Simulation summary

| Formula | Space group | Functional | Remark | Formation energy per atom [eV per atom] | experiment |
|---|---|---|---|---|---|
| Y6As2PSb3 | C2/m, monoclinic | HSE06 | - | -1.59 | - |
| HgSnCl6 | R-3 | LDA | - | -0.96 | - |
| Ba2As | I4/mmm, tetragonal | HSE06 | - | -0.97 | - |
| ordered Si0.5Ge2.5N4 | Cc, monoclinic | r2SCAN | doubtful: two programs disagree under PBEsol | -0.35 | - |
| CaBe5As4 | P-3m1 | PBEsol | - | -0.28 | - |
| Ca2SnTe3 | P-3m1, trigonal | PBEsol | - | -1.17 | - |
| AgCuIn | I4mm, tetragonal | TM | - | 0.01 | - |
| ordered In0.5Al0.5Se | Cc, monoclinic | LDA | doubtful: it relaxed to a cell whose proportions differ from the given one's by over 8% | -0.62 | - |
| CaAu2AgZn2 | P-3m1, trigonal | LDA | - | -0.42 | - |
| LiZnBO3 | P-1, triclinic | r²SCAN+D3(BJ)-ATM | doubtful: it includes the strain energy of another functional's geometry | -2.27 | - |
| In7PSb6 | I-4m2, tetragonal | SevenNet-0 (machine-learned potential) | - | -0.11 | - |
| CdSnCl6 | R-3, rhombohedral | TM | - | -1.11 | - |
| In2AlGaTe4 | I-42m, tetragonal | PET-MAD-S 1.6 (machine-learned potential) | - | -0.43 | - |
| Na4Li2PSb | Amm2, orthorhombic | r2SCAN | - | -0.53 | - |
| SrMgTi2N4 | P4mm, tetragonal | PBEsol | - | -1.31 | - |
| Sc2S | P4/nmm, tetragonal | AM05 | - | -1.36 | - |
| B4P3Sb | P3m1 | r2SCAN | - | -0.14 | - |
| GaSiCN | P3m1, trigonal | RPA@r²SCAN | - | -0.52 | - |
| CaBe2As2 | P-3m1, trigonal | r2SCAN | - | -0.76 | - |
| Cu2Pt | Fd-3m, cubic | r2SCAN | - | -0.07 | - |
| CuNi2Si | P4/mmm, tetragonal | r2SCAN | - | -0.31 | - |
| Ti4InAlC2 | P-6m2, hexagonal | PET-MAD-S 1.6 (machine-learned potential) | - | -0.82 | - |
| ScHfRuCo | F-43m, cubic | r2SCAN | - | -0.55 | - |
| Sc4S3 | R-3m, rhombohedral | rVV10 | - | -1.71 | - |
| In3AlGaSb5 | Cm, monoclinic | PBEsol | - | -0.08 | - |
| MgZrAuAg | F-43m, cubic | PBEsol | - | -0.43 | - |
| NaK2P | Fm-3m, cubic | RPA@r²SCAN | - | -0.20 | - |
| MgCu2GeSeTe3 | Cm, monoclinic | LDA | doubtful: it includes the strain energy of another functional's geometry | -0.25 | - |
| ScTaGa | P4/nmm | TM | - | -0.41 | - |
| Rh2CuAl3 | P3m1, trigonal | HSE06 | - | -0.37 | - |
| BaLaIr | P3m1, trigonal | vdW-DF-C09 | doubtful: it relaxed to a cell whose proportions differ from the given one's by over 8% | -0.28 | - |
| TlSe-type indium(II) telluride | - | MS0 | - | -0.24 | formation enthalpy = -17.2 kcal/mol (298 K) |